Simulation summary

compound; symmetry; method; remark; formation energy referenced to the I4/m phases of Sr2ZrSnO6 and Ba2ZrSnO6 [meV/atom]
BaSrZrSnO6; I-4, tetragonal; rigid-ion Morse (force field); doubtful: the cell and its end members may not have kept one structure; 6.531